DFT results

With r2SCAN, we obtain for SrSn2 (P-3m1) a net magnetic moment μ of 0.0 Bohr magnetons per atom. With r2SCAN, we obtain for rhombohedral CaCo2Nd (R3m) an E_f of 0.0 eV per atom. With HSE06, we obtain for monoclinic BeNiO2 (P2/m) an E_f of -1.9 eV per atom. Calculations on triclinic Na3Os2Sb5 (P1) with r2SCAN yield an E_f of -0.1 eV per atom. With r2SCAN, we obtain for orthorhombic O7TaTl2Y (Cmmm) (non-spin-polarized) a calculated smallest direct gap of 1.52 eV. With LAK, we obtain for cubic C3Sc4 (I-43d) an E_f of -0.5 eV per atom. Calculations on tetragonal In2MoO6 (P41) with r2SCAN yield an E_f of -1.9 eV per atom. Calculations on rhombohedral Co6Ga (R-3) (double counting: fixed, bands: pbesol, kelvin: 600) with PBEsol+DMFT at 600 K with a fixed double counting, paramagnetic yield a charge gap of the paramagnetic DMFT solution of 0.0 eV, a ratio of the DMFT effective mass to the band mass of 2.09, a γ_DMFT per f.u. of 100.0 mJ/(mol K²), a max. long-lived local moment m_z (DMFT, PM phase) of 0.69 μ_B and a maximum instantaneous local moment along a single axis (DMFT) of 1.58 μ_B.